Calculations on the Pb3SeTe2 (110) surface (#139) (9.5 Å thick layer) with PBE+rVV10L (remark: doubtful: it includes the strain energy of another functional's geometry) yield a surface energy per unit area of 0.33 J m⁻².

Calculations on the (100) surface of β-Sn (I41/amd) (11.9 Å film) with PBEsol (remark: doubtful: it includes the strain energy of another functional's geometry) yield a surface energy per unit area of 0.54 J m⁻². Measurements on Sn (I41/amd) find a mean surface energy of 0.685 J/m² (at the melting point).

With CHGNet 0.3.0 (machine-learned potential), we obtain for the ordered PbSe0.5Te0.5 (11-20) surface (#166) (6.7 Å thick layer) a surface energy per unit area of 0.20 J m⁻².

With PBEsol, we obtain for the (110) surface of AuCdSb (F-43m) (11.8 Å film) (remark: doubtful: it includes the strain energy of another functional's geometry) a surface energy per unit area of 0.63 J m⁻².

With r2SCAN, we obtain for the (100) surface of C49 HfSi2 (Cmcm) (3.7 Å film) (remark: doubtful: it includes the strain energy of another functional's geometry) a surface energy per unit area of 2.04 J m⁻².

Calculations on the orthorhombic ruthenium diboride (100) surface (8.5 Å thick layer) with PBE (remark: doubtful: it includes the strain energy of another functional's geometry) yield a surface energy per unit area of 2.56 J m⁻².

Calculations on the ordered Sn0.5Si0.5O2 (100) surface (#113) (4.5 Å thick layer) with PBE yield a surface energy per unit area of 0.25 J m⁻².

With SevenNet-0+D3(BJ) (machine-learned potential), we obtain for the (11-20) facet of InGaZnO4 (IGZO) (#160) (6.7 Å thick layer) a surface energy per unit area of 1.19 J m⁻².

Calculations on the Al3IrPt (11-20) surface (#156) (6.3 Å thick layer) with PBE yield a surface energy per unit area of 1.49 J m⁻².

With PBE, we obtain for the (100) surface of PtNiGeSi (Pmn21) (5.4 Å film) a surface energy per unit area of 1.38 J m⁻².

With RPBE, we obtain for the ordered Zr0.5Hf0.5O2 (001) surface (#13) (10.6 Å thick layer) (remark: doubtful: it includes the strain energy of another functional's geometry) a surface energy per unit area of 1.00 J m⁻².

With PBE, we obtain for the BiSb3 (11-20) surface (#160) (4.4 Å thick layer) (remark: doubtful: it includes the strain energy of another functional's geometry) a surface energy per unit area of 0.25 J m⁻².

With PBEsol, we obtain for the BLaNNi (001) surface (#129) (22.1 Å thick layer) a surface energy per unit area of 0.97 J m⁻².

Calculations on the (110) surface of Ni (Fm-3m) (7.3 Å film) with MACE-MPA-0 (machine-learned potential) yield a surface energy per unit area of 3.20 J m⁻². Experiment gives Ni (Fm-3m) a mean surface energy of 1.81 J/m² (at the melting point).

Calculations on the Hg2La (11-20) surface (#191) (12.5 Å thick layer) with r2SCAN+D4 (remark: doubtful: it includes the strain energy of another functional's geometry) yield a surface energy per unit area of 1.04 J m⁻².

Calculations on the zinc blende gallium antimonide (110) surface (#216) (6.5 Å thick layer) with MACE-MPA-0 (machine-learned potential) yield a surface energy per unit area of 0.42 J m⁻².

Calculations on the Cu2S2Sr (101) surface (#139) (10.7 Å thick layer) with r2SCAN+D3(BJ)-ATM yield a surface energy per unit area of 0.82 J m⁻².

Calculations on the ordered Hf0.5Ti0.5N (110) surface (#123) (4.4 Å thick layer) with LDA (remark: doubtful: it includes the strain energy of another functional's geometry) yield a surface energy per unit area of 1.95 J m⁻².

With WC, we obtain for the CdHgTe3Zn (010) surface (#44) (4.5 Å thick layer) (remark: doubtful: it includes the strain energy of another functional's geometry) a surface energy per unit area of 0.25 J m⁻².

Calculations on the fcc indium (001) surface (21.1 Å thick layer) with PBE (remark: doubtful: it includes the strain energy of another functional's geometry) yield a surface energy per unit area of 0.31 J m⁻². Experimentally, In (I4/mmm) has a mean surface energy of 0.674 J/m² (high temperature, near melting point).

Calculations on the (11-20) surface of Cd2SSe (P3m1) (6.4 Å film) with LDA (remark: doubtful: it includes the strain energy of another functional's geometry) yield a surface energy per unit area of 0.48 J m⁻².

With PBE, we obtain for the (11-20) surface of MgZnSe2 (P3m1) (10.4 Å film) a surface energy per unit area of 0.32 J m⁻².

With PBE, we obtain for the ordered Mg0.5Zn0.5S0.5Se0.5 (11-20) surface (#156) (12.1 Å thick layer) a surface energy per unit area of 0.29 J m⁻².

With EAM (force field), we obtain for the CoCuNi2 (110) surface (#25) (4.0 Å thick layer) a surface energy per unit area of 1.75 J m⁻².